DFT results

When AgCl6FrSn (P312, #149) is calculated with HISS, the bulk modulus B0 is 13 GPa.